| Compound | Case | Method | Remark | ΔV (electrostatic potential averaged over atomic sites, layer 5 − layer 4, counted from the bottom) [mV] | Interlayer electron transfer from layer 4 up to layer 5 [×10¹² cm⁻²] |
|---|---|---|---|---|---|
| 5-layer stack of BN in Ab Bc Ab Bc Ca stacking | anion positions in capital letters, lowest atomic plane first | r2SCAN+rVV10 | not checked against measurements | 93.9 | -2.94 |
| 5-layer WSe2 slab with the stacking sequence AbA BcB AbA BaB AcA | anion positions in capital letters, lowest atomic plane first | r2SCAN+rVV10 | not checked against measurements | -53.8 | 1.49 |
| a 5-layer stack of MoS2 in AbA CaC BcB CaC AbA stacking | sites lettered from the bottom, anions in capitals | r2SCAN+rVV10 | not checked against measurements | -62.5 | 1.78 |
| 5-layer stack of WS2 in AbA BcB CbC BaB AcA stacking | anion positions in capital letters, lowest atomic plane first | r2SCAN+rVV10 | not checked against measurements | -61.0 | 1.72 |